First-principles data

crystal; symmetry; theory; remark; formation energy [eV atom⁻¹]
YFe4Sn6; I-42m; HSE06; doubtful: it includes the strain energy of another functional's geometry; -0.04
Ge6S3Se2Te; #8; MACE-MPA-0 (machine-learned potential); -; -0.20
CaPdF5; #15; LDA; doubtful: it includes the strain energy of another functional's geometry; -2.66
V4MoPt5; P4/mmm; r2SCAN; -; -0.55
CoCuSn2; #187; LDA; doubtful: it includes the strain energy of another functional's geometry; 0.03
SrMg5Pd2; #71; SevenNet-0 (machine-learned potential); -; -0.43
IrNi6Ag5; #71; r2SCAN; doubtful; 0.30
MnRuCoGa; #216; r2SCAN; -; -0.22